First-principles data

La3Ni2Zn7 (#166) / r2SCAN / unscreened Drude plasma frequency ħω_p: 3.35 eV / smallest principal value of unscreened ħω_p: 3.00 eV / energy of the lowest plasmon mode: 12.31 eV / −Re(ε)/Im(ε) at a wavelength of 633 nm: 0.24 / solar absorptance α_s (opaque): 35 % / visible light transmittance of a 10 nm film: 20 %
La6AuGa (#139) / r2SCAN / unscreened Drude plasma frequency ħω_p: 3.06 eV / smallest principal value of unscreened ħω_p: 2.71 eV / energy of the lowest plasmon mode: 9.92 eV / −Re(ε)/Im(ε) at a wavelength of 633 nm: 0.53 / solar absorptance α_s (opaque): 31 % / visible light transmittance of a 10 nm film: 18 %
La6Si2AsTe3 (#12) / r2SCAN+rVV10 / unscreened Drude plasma frequency ħω_p: 2.65 eV / smallest principal value of unscreened ħω_p: 2.48 eV / energy of the lowest plasmon mode: 13.84 eV / onset of interband transitions: 0.63 eV / solar absorptance α_s (opaque): 66 % / visible light transmittance of a 10 nm film: 48 %
La2IrSn8 (P4/mmm) / r2SCAN / unscreened Drude plasma frequency ħω_p: 3.42 eV / smallest principal value of unscreened ħω_p: 2.60 eV / energy of the lowest plasmon mode: 14.00 eV / −Re(ε)/Im(ε) at a wavelength of 633 nm: 0.42 / solar absorptance α_s (opaque): 31 % / visible light transmittance of a 10 nm film: 16 %
Hf4CNS2 (#164) / r2SCAN / unscreened Drude plasma frequency ħω_p: 4.52 eV / smallest principal value of unscreened ħω_p: 3.20 eV / energy of the lowest plasmon mode: 21.34 eV / −Re(ε)/Im(ε) at a wavelength of 633 nm: 0.15 / solar absorptance α_s (opaque): 43 % / visible light transmittance of a 10 nm film: 32 %
CuPdTe4 (P2/m) / r2SCAN+rVV10 / unscreened Drude plasma frequency ħω_p: 4.60 eV / smallest principal value of unscreened ħω_p: 2.95 eV / energy of the lowest plasmon mode: 16.62 eV / −Re(ε)/Im(ε) at a wavelength of 633 nm: 0.38 / solar absorptance α_s (opaque): 39 % / visible light transmittance of a 10 nm film: 30 %
Pd6Pt2Bi (#12) / r2SCAN / unscreened Drude plasma frequency ħω_p: 4.05 eV / smallest principal value of unscreened ħω_p: 3.39 eV / −Re(ε)/Im(ε) at a wavelength of 633 nm: 0.52 / solar absorptance α_s (opaque): 31 % / visible light transmittance of a 10 nm film: 21 % / hyperbolic window width: 0.00 eV
Sc4Te3Se (#65) / r2SCAN / unscreened Drude plasma frequency ħω_p: 2.88 eV / smallest principal value of unscreened ħω_p: 2.25 eV / energy of the lowest plasmon mode: 17.36 eV / −Re(ε)/Im(ε) at a wavelength of 633 nm: 0.13 / solar absorptance α_s (opaque): 55 % / visible light transmittance of a 10 nm film: 63 %
ScW3B4 (Pmm2) / r2SCAN / unscreened Drude plasma frequency ħω_p: 3.59 eV / smallest principal value of unscreened ħω_p: 2.91 eV / energy of the lowest plasmon mode: 23.83 eV / solar absorptance α_s (opaque): 44 % / visible light transmittance of a 10 nm film: 19 % / hyperbolic window width: 0.00 eV
Ti2Pd9Zn (P4/mmm) / r2SCAN / unscreened Drude plasma frequency ħω_p: 3.43 eV / smallest principal value of unscreened ħω_p: 2.61 eV / energy of the lowest plasmon mode: 8.91 eV / −Re(ε)/Im(ε) at a wavelength of 633 nm: 0.07 / solar absorptance α_s (opaque): 38 % / visible light transmittance of a 10 nm film: 13 %
Sc3CuZn2 (#123) / r2SCAN / unscreened Drude plasma frequency ħω_p: 4.54 eV / smallest principal value of unscreened ħω_p: 4.19 eV / energy of the lowest plasmon mode: 13.12 eV / solar absorptance α_s (opaque): 47 % / visible light transmittance of a 10 nm film: 34 % / hyperbolic window width: 0.00 eV
Pd4Ag3Au4 (Immm) / r2SCAN / unscreened Drude plasma frequency ħω_p: 5.56 eV / smallest principal value of unscreened ħω_p: 4.72 eV / −Re(ε)/Im(ε) at a wavelength of 633 nm: 0.35 / solar absorptance α_s (opaque): 35 % / visible light transmittance of a 10 nm film: 28 % / hyperbolic window width: 0.00 eV